Q: What does rev-vdW-DF2 give for Ru(EtCp)2 adsorbed on Ru(0001) precovered with 5.0 O per nm² (1.59 nm² cell)?
A: The net charge of the adsorbed species by Bader analysis is 0.17 e, the change in surface work function after adsorption is -1.42 eV and the highest-frequency harmonic mode of the adsorbate is 3157 cm⁻¹.